Q: What does PBEsol ΔSCF on r²SCAN+rVV10 geometries give for a surface Si atom (bonded to 3 Si, and to Al of the adsorbate; 0.4 Å below the adsorbate-free surface's top heavy atom) beside intact adsorbed AlCl3 on bare Si(100), with buckled dimers (p(2×2)) (coverage 0.85 per nm²) (remark: its lab check passed, but had no case like this)?
A: The Si 2p3/2 core ionization energy (relative to the vacuum level of the surface with no adsorbate, calibrated using one experimental peak) is 104.26 eV and the silicon 2p3/2 core-electron binding energy shift (ΔCEBE) from the same level in the substrate is -0.08 eV.

Task: estimate the RPBE ΔSCF on r²SCAN+rVV10 geometries result for a Si atom (bonded to H and 3 Cl, and to Si of the surface) of intact adsorbed SiHCl3 on bare NiSi (010) substrate (Pnma axes, b < a, c) (coverage 0.89 per nm²) (remark: its lab check passed, but had no case like this; the thin slab distorts; the surface is metastable, as it has a lower form; at best metastable, as a reacted form is lower).
Answer: Si 2p3/2 core-electron binding energy (CEBE) from EF on a scale anchored to one measured line 101.21 eV and silicon 2p3/2 core-electron binding energy shift (ΔCEBE) from the same level in the substrate 1.54 eV

Task: estimate the r²SCAN ΔSCF on r²SCAN+rVV10 geometries result for a Si atom (in a molecule with no bond to the surface; bonded to H and 3 N) of intact adsorbed SiH(NMe2)3 on (101) surface of α-cristobalite SiO2 with a single-silanol density of 4.9 nm⁻² (coverage 0.61 per nm²) (remark: its lab check passed, but had no case like this).
Answer: Si 2p3/2 core ionization energy (relative to the vacuum level of the surface with no adsorbate, calibrated using one experimental peak) 106.23 eV, silicon 2p3/2 core-electron binding energy shift (ΔCEBE) from the same level in the substrate -2.42 eV, Si 2p3/2 XPS shift due to initial-state effects, measured from the substrate's own peak -1.95 eV and final-state contribution to the Si 2p3/2 core-level shift relative to the substrate peak -0.47 eV

Task: estimate the RPBE ΔSCF on r²SCAN+rVV10 geometries result for a surface Si atom (bonded to 3 Co and 2 Si, and to Cl and Ti of the adsorbate; level with the adsorbate-free surface's top heavy atom; one of 2 alike) beside intact adsorbed TiCl4 on uncovered (111) face of CoSi2 with a terminal silicon–cobalt–silicon trilayer (coverage 0.91 per nm²) (remark: its lab check passed, but had no case like this; at best metastable, as a reacted form is lower).
Answer: Si 2p3/2 core-electron binding energy (CEBE) from EF on a scale anchored to one measured line 99.59 eV and silicon 2p3/2 core-electron binding energy shift (ΔCEBE) from the same level in the substrate 0.09 eV

Task: estimate the PBEsol ΔSCF on r²SCAN+rVV10 geometries result for a surface Si atom (bonded to 3 N, and to C of the adsorbate; 0.3 Å below the adsorbate-free surface's top heavy atom; one of 2 alike) beside intact adsorbed aniline on clean (0001) surface of β-Si3N4 (coverage 0.67 per nm²) (remark: its lab check passed, but had no case like this; the surface is metastable, as it has a lower form).
Answer: Si 2p3/2 core ionization energy (relative to the vacuum level of the surface with no adsorbate, calibrated using one experimental peak) 106.85 eV and silicon 2p3/2 core-electron binding energy shift (ΔCEBE) from the same level in the substrate 0.13 eV